Calculated properties

| compound | system | method | remark | transition level above valence band of monolayer WS2 (+1/0) [eV] |
|---|---|---|---|---|
| O vacancy with 2 N in place of 2 O beside it near the interface of amorphous HfO2 on monolayer WS2 | distance from interface 1 into the amorphous HfO2: 1.1 Å | HISS | one site in one model; a metastable level in HSE06; includes a wider rearrangement of the stack; the same calculation in HSE06 missed its lab check | 0.69 |